DFT results

compound, space group, case, method, remark, result
monoclinic Ba2Ga2Se5, No. 15, -, r2SCAN, -, density 4.99 g/cc; E_coh per atom 4.01 eV per atom
rhombohedral RbSiB3, No. 166, -, r2SCAN, -, net magnetic moment μ 0.0 Bohr magnetons per atom
Ta2O2N, C2221, -, r2SCAN, -, density 11.66 g/cc; E_compound − E_competing phases 142 meV/atom; E_coh per atom 7.42 eV per atom
orthorhombic Ti3VO8, No. 21, -, r2SCAN+U, -, cell volume per atom 11 Å³/atom
cubic LiFeRh2, No. 225, -, r2SCAN, -, cell volume per atom 13 Å³/atom
tetragonal HfNb4N3, No. 139, -, PBEsol, -, compression modulus 266 GPa
orthorhombic LaCr3, No. 63, -, r2SCAN, -, ΔEf 0.1 eV per atom
cubic LiCdBi, No. 216, -, r2SCAN+rVV10, -, shear modulus 20 GPa; elastic modulus 52 GPa
trigonal ReSi2O6, No. 162, -, r2SCAN, -, density 7.02 g/cc; E_compound − E_competing phases 180 meV/atom; E_coh per atom 6.15 eV per atom
monoclinic SnSiS3, No. 12, (001) facet, r2SCAN+rVV10, -, specific surface energy 0.1 J/m2
Ca3Mn2Si4O14, C2/c, -, r2SCAN+U, -, cell volume per atom 12 Å³/atom
triclinic BiTeS4, No. 1, -, r2SCAN+rVV10, -, density 4.74 g/cc; E_compound − E_competing phases 44 meV/atom; E_coh per atom 3.04 eV per atom
orthorhombic CaV4CoInSi, No. 51, -, r2SCAN, -, E_compound − E_competing phases 46 meV/atom; E_coh per atom 4.46 eV per atom; total DOS at the Fermi energy 0.74 per eV per atom
orthorhombic CoWO3(SeO4), No. 31, -, r2SCAN+U+rVV10, -, net magnetic moment μ 0.0 Bohr magnetons per atom
trigonal ThFe4Si, No. 156, -, r2SCAN, -, net magnetic moment μ 0.0 Bohr magnetons per atom
monoclinic Ag2ScSbO5, No. 5, -, r2SCAN+rVV10, -, cell volume per atom 15 Å³/atom
trigonal VZnC, No. 147, -, r2SCAN, -, net magnetic moment μ 0.0 Bohr magnetons per atom
tetragonal YSi5, No. 115, -, r2SCAN, -, density 3.23 g/cc; E_compound − E_competing phases 228 meV/atom; E_coh per atom 4.67 eV per atom; total DOS at the Fermi energy 0.45 per eV per atom
orthorhombic CsScO2, No. 64, -, HSE06, -, computed smallest direct gap 4.85 eV; density 3.86 g/cc; E_compound − E_competing phases 49 meV/atom
orthorhombic Co3B, No. 62, -, r2SCAN with spin-orbit coupling in second variation, -, r2SCAN orbital moment on the atom with the largest magnetic moment 0.049 μ_B
orthorhombic SrTcO3, No. 36, -, r2SCAN, -, density 6.21 g/cc; E_compound − E_competing phases 12 meV/atom; E_coh per atom 5.73 eV per atom
triclinic Ag4Cu5O10, No. 2, -, r2SCAN, -, cell volume per atom 12 Å³/atom
hexagonal Zn2AuInO4, No. 187, -, r2SCAN, the crystal is unstable, energy change ΔE_rxn on separating out solid Zn 2.86 eV per Zn atom
trigonal HfSnMoTe6, No. 143, -, r2SCAN+rVV10, -, density 7.09 g/cc; E_compound − E_competing phases 33 meV/atom; E_coh per atom 3.93 eV per atom; total DOS at the Fermi energy 0.14 per eV per atom
rhombohedral Ca2OCl2, No. 166, -, HSE06, -, computed VBM–CBM gap 5.8 eV
Ruddlesden-Popper Ba2ZrO4, -, -, AFQMC on cohesion (against r2SCAN), -, auxiliary-field quantum Monte Carlo correction to the cohesive energy -0.03 eV per atom
Zn3Mo2O9, P21/m, -, r2SCAN, -, shear modulus 28 GPa; elastic modulus 71 GPa
triclinic EuTa2S6, No. 2, -, r2SCAN, the magnetic order is undecided, largest local moment 6.70 μ_B; μ_0M_s 0.00 T; energetic preference for ferromagnetism over the lowest-lying alternative ordering -2 meV per magnetic atom
tetragonal CuZn2(PO4)2, No. 108, -, r2SCAN, -, ΔEf -2.0 eV per atom
cubic Fe3CrO6, No. 206, -, r2SCAN+U, -, "noncollinear stabilization energy relative to the most stable collinear configuration 4.9 meV per magnetic atom; noncollinear stabilization energy with the crystal structure held fixed 6.8 meV per magnetic atom; noncoplanar stabilization energy relative to the most stable coplanar or collinear spin configuration 1.6 meV per magnetic atom; energy gain ΔE of the lowest spin order identified, collinear or noncollinear, vs. the candidate's own order 4.9 meV per magnetic atom; ∠(Si, Sj) for the closest spins that are neither parallel nor antiparallel 144 degrees; net magnetisation per magnetic atom with non-collinear spins allowed 0.00 μ_B"
cubic CsGeI3, Pm-3m, (100) surface, r2SCAN, perhaps lowered by a distortion, specific surface energy 0.1 J/m2
Zr3Nb2Ge3, P4bm, -, r2SCAN, -, compression modulus 149 GPa